Calculated properties

reaction Hf(CH3O)(MeCp)2(NH2)* → Hf(CH3OH)(MeCp)2(NH)* on Hf/N-terminated HfN(100) by harmonic transition-state theory on r2SCAN+rVV10//rev-vdW-DF2 (remark: the same calculation in rev-vdW-DF2 missed its lab check on barriers; the barrier may be far too high, as the path may not begin at the reactant's lowest pose) -> log10(kf/s⁻¹) at 200 °C -18.8, log10(kf/s⁻¹) at 300 °C -13.2, log10(kf/s⁻¹) at 400 °C -9.2
AlH(CH3)2(ad) → Al(CH3)2(ad) + H(ad) on Al/Rh-terminated RhAl(110) precovered with 5.9 × 10¹⁴ Cl atoms/cm², supercell area of 1.01 nm² by harmonic transition-state theory on r2SCAN+rVV10//rev-vdW-DF2 (remark: the same calculation in rev-vdW-DF2 missed its lab check on clean surfaces' barriers; a bond is so stretched that an adsorbate may be little more than its pieces; the layer rearranges into a higher form than its reference, and a lower one may exist; it may split as it lands) -> log10(kf/s⁻¹) at 200 °C 12.7, log10(kf/s⁻¹) at 300 °C 12.8, log10(kf/s⁻¹) at 400 °C 12.9
reaction MoO2Br2* + SiCl3* → MoO2Br* + SiBrCl3* on the Si-terminated Mo5Si3(110) surface by harmonic transition-state theory on RPBE//rev-vdW-DF2 (remark: only an estimate, as no saddle converged) -> log10(kf/s⁻¹) at 200 °C, per site at unit coverages -4.0, log10(kf/s⁻¹) at 300 °C, per site at unit coverages -0.9, log10(kf/s⁻¹) at 400 °C, per site at unit coverages 1.3, log10 kb (s⁻¹ per site, unit coverages) at 300 °C 0.5
dissociation of adsorbed RhF6 into adsorbed RhF5 and F on H-precovered Rh(111) (9.9 H atoms per nm²), supercell area of 1.01 nm² by harmonic transition-state theory on r2SCAN+rVV10//rev-vdW-DF2 (remark: the same calculation in rev-vdW-DF2 missed its lab check on clean surfaces' barriers; the energy of spin polarization is rev-vdW-DF2's; the slab's lower magnetic state isn't used; may be too fast, as any rise to the separated fragments isn't counted) -> log10(kf/s⁻¹) at 200 °C 6.5, log10(kf/s⁻¹) at 300 °C 7.6, log10(kf/s⁻¹) at 400 °C 8.5
the reaction CH3CNCH2* → CH3C* + CH2N* on Al/Cu-terminated θ-CuAl2(101) by harmonic transition-state theory on optB88-vdW//rev-vdW-DF2 (remark: the same calculation in rev-vdW-DF2 missed its lab check on barriers) -> log10(kf/s⁻¹) at 200 °C -0.3, log10(kf/s⁻¹) at 300 °C 2.1, log10(kf/s⁻¹) at 400 °C 3.7
loss of one H atom from adsorbed RuH2(PF3)4 to the Ru(0001) surface, leaving RuH(PF3)4* and H*, at a CO precoverage of 5.7 per nm², supercell area of 1.59 nm² by harmonic transition-state theory on rev-vdW-DF2 (remark: this method missed its lab check on clean surfaces' barriers; it may split as it lands; may be too fast, as any rise to the separated fragments isn't counted) -> log10(kf/s⁻¹) at 200 °C 11.7, log10(kf/s⁻¹) at 300 °C 11.9, log10(kf/s⁻¹) at 400 °C 12.1
breakdown of SiHCH3 already adsorbed on Co/Si-terminated CoSi2(110) into CH3* and SiH* by harmonic transition-state theory on rev-vdW-DF2 (remark: this method missed its lab check on barriers) -> log10(kf/s⁻¹) at 200 °C 2.8, log10(kf/s⁻¹) at 300 °C 4.5, log10(kf/s⁻¹) at 400 °C 5.7, log10 kb (s⁻¹ per site, unit coverages) at 300 °C 4.3
Si3H8* dissociation to SiH3SiH2SiH2* + H* on the (100) face of Ni-terminated δ-Ni2Si, axes chosen so that b < a < c, carrying 13.4 Si per nm², supercell area of 1.05 nm² by harmonic transition-state theory on r2SCAN+rVV10//rev-vdW-DF2 (remark: the same calculation in rev-vdW-DF2 missed its lab check on clean surfaces' barriers; the surface itself rearranges) -> log10(kf/s⁻¹) at 200 °C 8.7, log10(kf/s⁻¹) at 300 °C 9.2, log10(kf/s⁻¹) at 400 °C 9.6, log10 kb (s⁻¹ per site, unit coverages) at 300 °C -6.5, log10 of the reaction probability per gas-surface collision at 300 °C -2.4
transfer of one hydrogen atom from SiH4* to the surface, leaving SiH3*, on Mo(110) initially covered with 2.3 Cp rings/nm², supercell area of 1.75 nm² by harmonic transition-state theory on r2SCAN+rVV10//rev-vdW-DF2 (remark: the same calculation in rev-vdW-DF2 missed its lab check on clean surfaces' barriers; an adsorbed state may be short-lived; it may split as it lands) -> log10(kf/s⁻¹) at 200 °C 12.8, log10(kf/s⁻¹) at 300 °C 12.9, log10(kf/s⁻¹) at 400 °C 12.9
iodine transfer to the surface (SiI2* → SiI* + I*) on Si-terminated TaSi2(10-12) with an initial Si adatom density of 15.7 nm⁻², supercell area of 1.53 nm² by harmonic transition-state theory on optB88-vdW//rev-vdW-DF2 (remark: the same calculation in rev-vdW-DF2 missed its lab check on clean surfaces' barriers; the surface itself rearranges; the layer rearranges into a lower form than its reference; the barrier may be too high, as the path starts above the reactants' lowest state; counts from the reactant's rearranged layer; the top may be too high, as its layer is in a higher form than the reactant's; the layer is metastable) -> log10(kf/s⁻¹) at 200 °C 7.6, log10(kf/s⁻¹) at 300 °C 8.5, log10(kf/s⁻¹) at 400 °C 9.1, log10 kb (s⁻¹ per site, unit coverages) at 300 °C 6.7
reaction Al(dmap)(CH3)* → Al(dmap)* + CH3* on Al-terminated NiAl(100), dmap: 1-dimethylamino-2-propoxide by harmonic transition-state theory on rev-vdW-DF2 (remark: this method missed its lab check on barriers; no saddle was found on the path) -> log10(kf/s⁻¹) at 200 °C 10.9, log10(kf/s⁻¹) at 300 °C 11.3, log10(kf/s⁻¹) at 400 °C 11.6, log10 kb (s⁻¹ per site, unit coverages) at 300 °C 7.0
the reaction SiH3OC(CH3)(CHC(CH3)(O))* → acac* + SiH3* on Ni/Si-terminated NiSi(010) (axes b < a < c), acac: acetylacetonate by harmonic transition-state theory on r2SCAN+rVV10//rev-vdW-DF2 (remark: the same calculation in rev-vdW-DF2 missed its lab check on barriers; a lower, chelated state may have been missed) -> log10(kf/s⁻¹) at 200 °C 4.3, log10(kf/s⁻¹) at 300 °C 6.0, log10(kf/s⁻¹) at 400 °C 7.2
reaction ZrCpCl* → Zr(Cp)* + Cl* on Si-terminated ZrSi2(021) (axes c < a < b) by harmonic transition-state theory on rev-vdW-DF2 (remark: this method missed its lab check on barriers) -> log10(kf/s⁻¹) at 200 °C 5.6, log10(kf/s⁻¹) at 300 °C 6.9, log10(kf/s⁻¹) at 400 °C 7.8, log10 kb (s⁻¹ per site, unit coverages) at 300 °C 5.3
reaction ZrCpCl2* → ZrCl2* + (Cp)* on Al-terminated D023-ZrAl3(110) by harmonic transition-state theory on rev-vdW-DF2 (remark: this method missed its lab check on barriers; only an estimate, as no saddle converged) -> log10(kf/s⁻¹) at 200 °C -3.1, log10(kf/s⁻¹) at 300 °C -0.1, log10(kf/s⁻¹) at 400 °C 2.0, log10 kb (s⁻¹ per site, unit coverages) at 300 °C 5.5
reaction CH3* → CH2* + H* on Si-terminated MnP-type RhSi(011) (axes b < a < c) precovered with 8.8 CH3 per nm², supercell area of 1.58 nm² by harmonic transition-state theory on r2SCAN+rVV10//rev-vdW-DF2 (remark: the same calculation in rev-vdW-DF2 missed its lab check on clean surfaces' barriers; the layer rearranges into a lower form than its reference; the layer has a lower arrangement that the search missed; counts from the reactant's rearranged layer; the search may have missed a lower arrangement of the layer) -> log10(kf/s⁻¹) at 200 °C 5.2, log10(kf/s⁻¹) at 300 °C 6.5, log10(kf/s⁻¹) at 400 °C 7.5
BH3* → BH2* + H* on Pt(111) by harmonic transition-state theory on optB88-vdW//rev-vdW-DF2 (remark: the same calculation in rev-vdW-DF2 missed its lab check on barriers; the saddle is mainly another motion than the bond's breaking; further bonds break past the saddle) -> log10(kf/s⁻¹) at 200 °C 13.0, log10(kf/s⁻¹) at 300 °C 13.1, log10(kf/s⁻¹) at 400 °C 13.1, log10 kb (s⁻¹ per site, unit coverages) at 300 °C 11.1, log10 of the reaction probability per gas-surface collision at 300 °C 0.0